Simulation summary

compound  space group  system  theory  remark  result
Pca2_1 ZrO2 (011) slab in vacuum (8 cation layers)  -  bulk polarization along c, 1×2 supercell, OH⁻ on the positive termination and H⁺ on the negative one, each at a coverage of 3 per 76 Å² cell  r2SCAN+rVV10  not checked against measurements; it may have no barrier to the lower form; only metastable  mean metal–OH distance for OH bonded to 2 metal atoms at the positive polar face 2.21 Å; mean Bader charge on OH bonded to 2 cations at the positive polar face -0.72 e
surface reaction CH3N(C)CH2CH2N(CH2)CH3_ads → CH3N(C)CH2CH2N(CH)CH3_ads + H_ads on NiAl(110), Al/Ni termination  -  -  optB88-vdW//rev-vdW-DF2  the same calculation in rev-vdW-DF2 missed its lab check  E_TS − E_IS, with the adsorbed reactant as initial state 0.79 eV
bare Rh(111) slab  -  Cl atom (bonded to Si, and to Rh of the surface; one of 3 alike) of intact adsorbed SiCl4, at a coverage of 1.01/nm²  r2SCAN on r2SCAN+rVV10 geometries  at best metastable, as a reacted form is lower  ground-state QTAIM charge of Cl -0.72 e; Bader charge on core-ionised Cl, counting the hole's positive charge -0.11 e; increase in the adsorbate's Bader electron population with the core hole (an overestimate of the charge transfer) 0.50
gaseous AlCl3(NHMe2)  -  name: trichloro(dimethylamine)aluminium  r2SCAN-D4//ωB97X-D3(BJ)  not checked against measurements; the ion is at best metastable  vertical electron detachment energy of the anion 1.66 eV
gas-phase dissociative ionization e⁻ + AlMe3(SMe2) → AlMe2(SMe2) + CH3⁺ + 2 e⁻  -  -  r2SCAN-D4//ωB97X-D3(BJ)  not checked against measurements  thermodynamic threshold (T = 0 K) 13.44 eV
isolated neutral He–Sb atom pair  -  energies in the center-of-mass system, classical scattering by the repulsive branch of the lowest state identified  scalar-relativistic MP2  not checked against measurements  momentum-transfer cross section at 100 eV 1.82 Å²; momentum-transfer cross section at 300 eV 0.899 Å²; momentum-transfer cross section at 1000 eV 0.363 Å²; momentum-transfer cross section at 3000 eV 0.135 Å²
fluorinated (-111) facet of m-HfO2 carrying 18.3 F per square nanometre  -  reaction Hf* + 4 F* + 2 Si(CH3)3(OCH3)(g) → Hf vacancy + HfF2(OCH3)2(g) + 2 SiF(CH3)3(g) at a top Hf atom (originally bonded to already come out onto the surface, 6.3 Å from its site, and has 6 F), on a reconstructed surface, cell area 1.31 nm²  rev-vdW-DF2//r2SCAN+rVV10  r2SCAN+rVV10 missed its lab check on which materials etch; the surface has many rebuilt forms, and lower ones may exist; the surface is metastable, as it has a lower form  overall reaction energy, normalised to the number of atoms removed 1.99 eV
vanadium boride V3B4  Immm  -  PBEsol + Boltzmann transport  the same calculation in r2SCAN missed its lab check  phonon-limited electrical resistivity along a at 295 K 7.77 μΩ cm; phonon-limited electrical resistivity along b at 295 K 9.93 μΩ cm; phonon-limited electrical resistivity along c at 295 K 9.54 μΩ cm; direction-averaged phonon-limited resistivity at 295 K 8.97 μΩ cm
vacuum-separated HfO2 (-101) slab containing 8 cation layers and constructed from the monoclinic structure (space group P21/c)  -  H2O adsorbed on both faces, 3 per 35 Å² on each  r2SCAN+rVV10  not checked against measurements; sensitive to the arrangement of H  average net cation charge from Bader analysis in cation layer 7, counted from the termination with the higher vacuum level 2.65 e; average net cation charge from Bader analysis in cation layer 8, counted from the termination with the higher vacuum level 2.67 e
Si0.5Ge0.5(100)-(2×1) with one H per dimer atom  -  etch step (*Ge)2(*SiH)Ge(OH) + H2O(g) + H2O(g) → (*Ge)2Ge(OH)2 + *SiH2 + H2O(g) (H2O breaking the Ge-Si dimer bond, with a second H2O as the proton's relay), surface unit cell of 1.22 nm²  ωB97M-V//r2SCAN+rVV10  r2SCAN+rVV10 missed its lab check on barriers; a higher saddle may lie on the way; a lower path may exist; one random arrangement of the alloy; the saddle covers only part of the step  energy barrier from the adsorbed state 1.56 eV; TS energy relative to separated reactants 0.70 eV; reverse activation barrier relative to the adsorbed products 1.42 eV
gaseous MoF2(NH2)⁻  -  triplet, anion of: amidodifluoromolybdenum  r2SCAN-D4//ωB97X-D3(BJ)  a ground state's spin is unsure  electronic energy of the S = 2 state relative to the S = 1 state 0.05 eV
amorphous In-Ga-Zn oxide (In:Ga:Zn = 2:1:2)  -  O atom (bonded to 2 In and 2 Ga; to 1 In, 2 Ga and 1 Zn without the defect; 3.84 Å from the defect) at interstitial H (charge -1; as a hydroxyl; nearest metals Ga at 2.3 Å, In at 2.4 Å, In at 2.6 Å, Zn at 2.7 Å and In at 2.9 Å)  HSE06 on r2SCAN geometries  such values missed their lab check; a learned potential made the glass; metals trap two of the electrons, and in HSE06 such forms are almost never as stable as charge +1  nuclear quadrupole coupling constant C_Q of ¹⁷O -3.22 MHz